Calculated properties

Crystal; Space group; Case; observed; Theory; Remark; Result
K2Li2TeS; Imma; -; -; LDA; doubtful; hole mass (harmonic mean over directions) 0.946 m_e
zinc-blende AlP; F-43m; -; -; r²SCAN; -; hole mass (harmonic mean over directions) 0.363 m_e
cubic Li₂NaP; Fm3̄m; -; -; PBEsol; -; "hole mass (harmonic mean over directions) 0.359 m_e; shear modulus (Hill average) 30.07 GPa; Young's modulus (Hill average) 72.34 GPa; elastic constant C11 73.84 GPa; elastic constant C12 23.93 GPa"
rock-salt CaS; Fm-3m; -2% uniaxial strain along [001]; -; PBE+D4; -; "hole mass (harmonic mean over directions) 0.488 m_e; energy relative to the unstrained cell 4.165 meV/atom; uniaxial stress, positive in tension -2.967 GPa"
zinc-blende CdS; -; under 4 GPa; "CdS (hexagonal, P63mc) at ambient pressure: shear modulus = 15 GPa (polycrystal, 293 K), Young's modulus = 42 GPa (polycrystal, 293 K); CdS (wurtzite, zincblende) at ambient pressure: hole mass = 0.8 m_e (300 K)"; PBEsol; -; "hole mass (harmonic mean over directions) 0.280 m_e; shear modulus (Hill average) 14.28 GPa; Young's modulus (Hill average) 40.43 GPa; elastic constant C11 89.20 GPa; elastic constant C12 74.79 GPa"
trigonal Mg₂CdN₂; P3̄m1; -; -; r²SCAN; doubtful; hole mass (harmonic mean over directions) 1.303 m_e
dolomite MgCaC₂O₆; R3̄; -; -; r²SCAN; doubtful; hole mass (harmonic mean over directions) 4.113 m_e
cubic ordered Al₀.₇₅In₀.₂₅Sb; P4̄3m; -; -; PBE; -; "hole mass (harmonic mean over directions) 0.126 m_e; energy of mixing from AlSb and InSb in the F-43m structure 8.753 meV/atom"